Simulation summary

At the r2SCAN+D3(BJ) level, the point defect Hf_V (site 1 of 3) in pentavanadium octasulfide (C2/m) (1 in every 10 substituted) shows a net spin magnetic moment per cell of 17 μB and a max. atomic spin moment ms of 1.976 μB.
At the WC level, the (110) surface plane of AuTaHf2 (P4/mmm) (film thickness 11.8 Å) shows a DOS near EF (about ±0.2 eV) of 0.945 states/eV per atom.
According to WC, the (001) surface of AuAl8 (I4/mmm) (8.0 Å film) (remark: doubtful: it includes the strain energy of another functional's geometry) has a γ_surf of 1.02 J m⁻².
At the HSE06 level, the (100) surface plane of GaAg2BO4 (I-4) (film thickness 12.1 Å) shows a computed energy band gap of 2.18 eV.
According to r2SCAN+D3(BJ)-ATM, Zn3Sr4Ge (Pmm2) has a DOS near EF (about ±0.4 eV) of 0.692 states/eV per atom.
At the r2SCAN+SOC level, a 2D slab of Pt3TeSe5 (remark: doubtful) shows an electron affinity (EA) of 4.46 eV.
According to PET-OMAD-S (machine-learned potential), GaIn2BP4 (Pmm2) has an enthalpy of formation of -0.12 eV/atom.
At the PBEsol level, In4Na4As3P (P1) (remark: doubtful: the gap is so narrow that the bands may be inverted) shows an electron effective mass m* of 0.09 m_e.
According to r2SCAN, the (010) surface plane of BiSnCuSe3 (P21/m) (film thickness 8.1 Å) has a computed smallest valence-to-conduction band gap at the same k-point of 0.685 eV.
According to LDA, GaPt12Mn3 (P4/mmm) has a DOS near EF (about ±0.4 eV) of 0.779 states/eV per atom, a spin polarization P close to the Fermi level of 31.36 % and a max. atomic spin moment ms of 3.685 μB.
According to r2SCAN, the point defect Au_Pt (next to 9 Cu and 3 Pt) in CuPt (Pmc21) (1 in every 12 substituted) has a substitution energy of 0.22 eV.
According to r2SCAN+SOC, the point defect V_Nb^0 (site 5 of 5) in Nb14TaSb (P4/mmm) (32-atom supercell) has a DOS near EF (about ±0.4 eV) of 1.079 states/eV per atom.
According to HSE12s, the (10-11) surface plane of Bi3SnAu3 (R-3) (film thickness 13.6 Å) (remark: doubtful: it includes the strain energy of another functional's geometry) has a γ_surf of 0.24 J m⁻².
According to r2SCAN, Co substituting for Pd (next to 8 Pd and 4 Sc) in ScHfPd6 (P4/mmm) (1 in 24) has a spin polarization P close to the Fermi level of -16.02 %, a net spin magnetic moment per cell of 1.931 μB and a max. atomic spin moment ms of 1.977 μB.
According to PET-OMAD-S (machine-learned potential), Te substituting for Se (4-fold site) in NaSe2 (I-42d) (1 in 32) has a substitution energy of 0.27 eV.
According to r2SCAN, the (100) surface plane of PdCoAs6 (C2/m) (film thickness 8.4 Å) has a work function Φ of 4.76 eV.
At the LDA level, BaSr2Te3 (C2/c) shows a computed energy band gap of 1.55 eV.
According to PBEsol, the (11-20) surface of AuCu2Sn3 (R-3) (3.6 Å film) has a computed energy band gap of 0.00 eV.
At the PBEsol+DMFT level, the (111) surface plane of L12 Ni3Pt (Pm-3m) (film thickness 6.2 Å) shows a largest persistent d-electron local moment in the paramagnet of 0.610 μB, a maximum instantaneous local moment of a d shell of 1.062 μB and a quasiparticle mass renormalization of 3.243.
At the r2SCAN level, the (110) surface plane of InAu3Sb2 (I4/mmm) (film thickness 8.4 Å) shows a γ_surf of 0.41 J m⁻².
According to PBEsol, a (11-20) slab of SnPbTe2 (≈9-Å-thick layer, film plane {110} in the underlying cubic frame, outermost Te exchanged for Se) has an electron affinity (EA) of 3.93 eV.
According to PBEsol, Ga4NiMn7V4 (P-43m) (remark: doubtful) has a V/N of 11.7 Å³ per atom.
At the HSE06 level, the (101) surface plane of tetragonal silver tetraiodocadmate (I-42m) (film thickness 11.3 Å) shows an IP of 6.78 eV.
According to HISS, the point defect P_N (next to 1 Al, 2 Ga and 1 Sc) in AlGa2ScN4 (Amm2) (1 in every 16 substituted) has a computed max. energy gap near EF of 3.610 eV and a computed HOMO-LUMO energy gap ΔEHL of 3.610 eV.
At the HSE06 level, a 2D slab of Al2Mg2S2Se3 shows an IP of 5.32 eV.
At the SevenNet-l3i5 (machine-learned potential) level, the point defect V_Sn^0 (next to 12 Ag) in Sn3CuAg11Sb (Pmm2) (supercell size: 32 atoms, reference: pure elements) shows an E_f of 0.95 eV.
At the r2SCAN level, dicobalt germanide (Pnma) shows a net magnetization of 0.57 μ_B/atom.
According to PBE0, Ag2LiFrS2 (C2/m) (remark: doubtful: it includes the strain energy of another functional's geometry) has a formation energy referenced to the P-3m1 phases of FrLi3S2 and FrAg3S2 of -19.19 meV/atom.
At the r2SCAN level, the (010) surface plane of GaCu2Ca2 (C2/c) (film thickness 11.1 Å) shows a γ_surf of 0.91 J m⁻².
At the PBEsol level, the (101) surface plane of IrCr (P4/mmm) (film thickness 10.7 Å) (remark: doubtful) shows a mean nearest-neighbor separation of 2.524 Å, a vertical distance between the film's topmost and bottommost nuclei of 8.464 Å and a minimum interatomic distance of 2.487 Å.
According to LDA, the point defect Zr_Tl^0 in ZrCuTlSe3 (Cmcm) (supercell size: 36 atoms, reference: pure elements) (remark: doubtful: it includes the strain energy of another functional's geometry) has an E_f of -0.22 eV.
According to rev-vdW-DF2, WSnNb6S16 (Pm) has a calculated density of 4.832 g/cm³, a mean nearest-neighbor separation of 2.472 Å, a cell parameter a of 5.879 Å, a length of lattice vector b of 3.334 Å, a lattice constant c of 24.15 Å and an angle β between the conventional lattice vectors a and c of 94.62 °.